- wurtzite gallium nitride, Fe_Ga, uncharged, 5 unpaired e⁻: HSE06 Fe–N interatomic distance (4 closest N neighbours) 1.97 Å, k_stretch(Fe–N) for the 4 nearest N atoms 8.2 eV/Å²
- In3AlAs4 (space group P-43m), Zr_Al, chemically ordered alloy: DD-RSH-CAM (remark: this method missed its lab check) most positive stable charge state 1 e, lowest stable charge state 0.00 e
- Ga-doped 3C-SiC (F-43m) with 3.7% of the Si sites substituted (1.8×10²¹ cm⁻³), host at its undoped r2SCAN lattice constants, with an ordered array of neutral impurities: r²SCAN (remark: not checked against measurements) mean normal strain (ε_xx + ε_yy + ε_zz)/3 on freeing the cell 0.253 %, linear lattice strain per unit dopant concentration 1.41 Å3, calculated bandgap variation arising from impurity-induced lattice strain alone 0.005 eV
- an isolated pair of neutral N and Rb atoms, lowest electronic state found, head-on collision, by centre-of-mass energy: scalar-relativistic Hartree-Fock (remark: not checked against measurements) closest-approach distance at 1000 eV 0.4087 Å, closest-approach distance at 3000 eV 0.2605 Å
- CoCp(CO)2 adsorbed on β-Si3N4(0001) with 6.0 F and 6.0 NH per nm², molecularly adsorbed at 0.67 per nm²: r²SCAN+rVV10 surface distortion energy 0.02 eV, adsorbate distortion energy 0.00 eV, interaction energy between the distorted adsorbate and distorted surface -0.68 eV, non-local van der Waals contribution to the adsorption energy -0.40 eV
- an extra Sn atom in amorphous W2C, relaxed from the largest voids, mean over sites: RPBE on r²SCAN geometries (remark: the same calculation in r2SCAN missed its lab check; a learned potential made the glass; single hops understate the barrier to diffusion) minimum migration energy for one hop 2.93 eV, solution energy at the transition state of the lowest-barrier hop (bulk Sn reference) 5.32 eV
- first reaction intermediate formed when the HF2⁻ ion cleaves the Ge-Si bond of Ge(SiH3)(OH)2-SiH3 (a model cluster for SiGe) in aqueous solution, no further explicit waters, etchant at 1 mol/L, associative path; at this point: adduct: B3LYP-D4/C-PCM Ge–Si_LG distance (LG: leaving group) 2.395 Å, d(Ge–F) of the new bond 1.995 Å, ∠(new ligand–central atom–leaving group) 87 deg
- electron-impact ion-pair formation from gas-phase SbF2Cl giving SbF2⁺ and Cl⁻: r²SCAN-D4//ωB97X-D3(BJ) (remark: not checked against measurements) thermodynamic threshold (T = 0 K) 8.80 eV